First-principles data

Within HSE03, In2Al2N3P (space group Cm) (+1.5% uniaxial strain along [001]) is found to have a computed minimum direct band gap of 0.301 eV, a strain energy Es of 1.840 meV/atom and a σ_uniaxial (tensile > 0) of 2.706 GPa.